Simulation summary

In5P3As2 (space group I-4m2), Si(In) (site 2 of 3), 20% Si doping by LAK => calculated highest occupied to lowest unoccupied eigenvalue gap 0.000 eV